r2SCAN+rVV10 run on P-6m2 WC(10-10) on F-43m GaN(100) (remark: this method failed a lab check: work of separation) finished: interfacial work of separation = 4.11 J m⁻²
r2SCAN+rVV10 run on Cu6Sn5(001) [C2/c]/Ta(110) [Im-3m] finished: interfacial work of separation = 3.28 J m⁻², shortest nearest-neighbor distance across the interface = 2.53 angstrom, contact potential difference Φ(Cu6Sn5) − Φ(Ta) = -0.530 eV
r2SCAN+rVV10 run on Fm-3m Al(100) on P4/mbm Ta3B2(100) finished: interfacial work of separation = 4.18 J m⁻², shortest nearest-neighbor distance across the interface = 2.19 angstrom, contact potential difference Φ(Al) − Φ(Ta3B2) = 0.784 eV
r2SCAN+rVV10 run on TiSi2(001) [Fddd]/CdS(110) [F-43m] (remark: this method failed a lab check: work of separation) finished: interfacial work of separation = 1.08 J m⁻²
r2SCAN+rVV10 run on Pm-3n Nb3Sn(100) on Fm-3m Cu(100), fit 2 finished: interfacial work of separation = 3.07 J m⁻², shortest nearest-neighbor distance across the interface = 2.49 angstrom, contact potential difference Φ(Nb3Sn) − Φ(Cu) = -0.263 eV
r2SCAN+rVV10 run on P63/mmc Hf(0001) on I-42d CdSiAs2(110) (remark: this method failed a lab check: work of separation) finished: interfacial work of separation = 2.76 J m⁻²
r2SCAN+rVV10 run on Cr(110)/BaF2(111) interface (remark: this method failed a lab check: a work of adhesion's change between two substrates) finished: interfacial work of separation = 0.720 J m⁻², W_adh (upper limit 2 × metal surface energy) = 0.717 J m⁻², equilibrium wetting angle θeq = 140 deg
r2SCAN+rVV10 run on Ca3SnO(110) [Pm-3m]/LiI(110) [Fm-3m], coincidence cell 2 finished: interfacial work of separation = 0.471 J m⁻², shortest nearest-neighbor distance across the interface = 2.68 angstrom, interfacial dipole shift = 0.372 eV
r2SCAN+rVV10 run on NbIr(100) [P4/mmm]/TiN(100) [Fm-3m], coincidence cell 2 finished: interfacial work of separation = 3.34 J m⁻², shortest nearest-neighbor distance across the interface = 2.03 angstrom, contact potential difference Φ(NbIr) − Φ(TiN) = 1.79 eV
r2SCAN+rVV10 run on Au(111) on TaC(110) (rock salt structure) finished: interfacial work of separation = 3.16 J m⁻², W_adh (upper limit 2 × metal surface energy) = 2.45 J m⁻², equilibrium wetting angle θeq = 0 deg, interfacial distance = 2.19 angstrom
r2SCAN+rVV10 run on Cu2CdGeTe4(001) [I-42m]/ZnAl2Te4(100) [I-4] finished: interfacial work of separation = 0.298 J m⁻², shortest nearest-neighbor distance across the interface = 2.61 angstrom, interfacial dipole shift = 0.456 eV
r2SCAN+rVV10 run on W(110) [Im-3m]/BiF3(101) [Pnma] (remark: this method failed a lab check: work of separation) finished: interfacial work of separation = 1.63 J m⁻²
r2SCAN+rVV10 run on AgAuF4(110) [I4/mcm]/CuInS2(110) [I-42d] finished: interfacial work of separation = 0.847 J m⁻², shortest nearest-neighbor distance across the interface = 2.17 angstrom, interfacial dipole shift = 0.142 eV
r2SCAN+rVV10 run on YSF(0001) [P63/mmc]/Ca3AsN(110) [Pnma] finished: interfacial work of separation = 1.41 J m⁻², shortest nearest-neighbor distance across the interface = 2.14 angstrom, interfacial dipole shift = 2.15 eV
r2SCAN+rVV10 run on I41/amd YVO4(100) on P63/mmc MoTe2(0001) finished: interfacial work of separation = 0.368 J m⁻², shortest nearest-neighbor distance across the interface = 3.12 angstrom, interfacial dipole shift = 0.217 eV
r2SCAN+rVV10 run on GaN(10-10) [P63mc]/BaS(100) [Fm-3m] finished: interfacial work of separation = 0.729 J m⁻², shortest nearest-neighbor distance across the interface = 2.42 angstrom, interfacial dipole shift = 1.66 eV
r2SCAN+rVV10 run on La2SiO5(10-1) [P21/c]/MgWO4(110) [P2/c] finished: interfacial work of separation = 1.03 J m⁻², shortest nearest-neighbor distance across the interface = 1.91 angstrom, interfacial dipole shift = -0.428 eV
r2SCAN+rVV10 run on CsPbBr3(110) [Pm-3m]/GaAs(110) [F-43m] finished: interfacial work of separation = 0.438 J m⁻², shortest nearest-neighbor distance across the interface = 2.54 angstrom, interfacial dipole shift = -0.191 eV
r2SCAN+rVV10 run on NdOCl(001) [P4/nmm]/Si(100) [Fd-3m] finished: interfacial work of separation = 0.347 J m⁻², shortest nearest-neighbor distance across the interface = 3.56 angstrom, interfacial dipole shift = 0.355 eV
r2SCAN+rVV10 run on Fm-3m VN(100) on I4/mcm SrS2(112) (remark: this method failed a lab check: work of separation) finished: interfacial work of separation = 0.984 J m⁻²
r2SCAN+rVV10 run on Ge2Sb2Te5(0001) [P-3m1]/GaSb(111)A [F-43m] finished: interfacial work of separation = 0.466 J m⁻², shortest nearest-neighbor distance across the interface = 2.87 angstrom, interfacial dipole shift = 0.207 eV
r2SCAN+rVV10 run on Na(110) [Im-3m]/LaCuO3(01-12) [R-3c] finished: interfacial work of separation = 4.03 J m⁻², shortest nearest-neighbor distance across the interface = 2.16 angstrom, contact potential difference Φ(Na) − Φ(LaCuO3) = -3.44 eV
r2SCAN+rVV10 run on CoPt(001) [P4/mmm]/MgCN2(01-12) [R-3m] (remark: this method failed a lab check: work of separation) finished: interfacial work of separation = 0.879 J m⁻²
r2SCAN+rVV10 run on W(110)/TaN-terminated tungsten carbide-structured TaN(10−11) interface finished: interfacial work of separation = 4.62 J m⁻², W_adh (upper limit 2 × metal surface energy) = 4.62 J m⁻², equilibrium wetting angle θeq = 79.5 deg, interfacial distance = 1.96 angstrom
r2SCAN+rVV10 run on YB4(001) [P4/mbm]/ScNbO4(010) [P2/c] (remark: this method failed a lab check: work of separation) finished: interfacial work of separation = 2.02 J m⁻²
r2SCAN+rVV10 run on Fm-3m Pt(100) on P6/mmm NbAu2(10-10), fit 3 finished: interfacial work of separation = 6.02 J m⁻², shortest nearest-neighbor distance across the interface = 2.59 angstrom, contact potential difference Φ(Pt) − Φ(NbAu2) = 1.79 eV
r2SCAN+rVV10 run on Li(100) [Im-3m]/V2C(110) [Pbcn] finished: interfacial work of separation = 2.42 J m⁻², shortest nearest-neighbor distance across the interface = 2.00 angstrom, contact potential difference Φ(Li) − Φ(V2C) = -1.53 eV
r2SCAN+rVV10 run on I4/mmm Pt2Si(101) on R-3m Ti5Al2C3(0001) finished: interfacial work of separation = 4.32 J m⁻², shortest nearest-neighbor distance across the interface = 2.46 angstrom, contact potential difference Φ(Pt2Si) − Φ(Ti5Al2C3) = 0.229 eV
r2SCAN+rVV10 run on SrPd2(110) [Fd-3m]/GaP(110) [F-43m] (remark: this method failed a lab check: work of separation) finished: interfacial work of separation = 1.81 J m⁻²
r2SCAN+rVV10 run on Pbam Pb3O4(110) on I-42d CaGeN2(110) finished: interfacial work of separation = 0.691 J m⁻², shortest nearest-neighbor distance across the interface = 1.94 angstrom, interfacial dipole shift = 0.287 eV
r2SCAN+rVV10 run on Ge(111) [Fd-3m]/LaOF(101) [P4/nmm] finished: interfacial work of separation = 1.25 J m⁻², shortest nearest-neighbor distance across the interface = 1.85 angstrom, interfacial dipole shift = 1.45 eV
r2SCAN+rVV10 run on ZrTe(11-20) [P-6m2]/W(111) [Im-3m] finished: interfacial work of separation = 2.88 J m⁻², shortest nearest-neighbor distance across the interface = 2.65 angstrom, contact potential difference Φ(ZrTe) − Φ(W) = -0.571 eV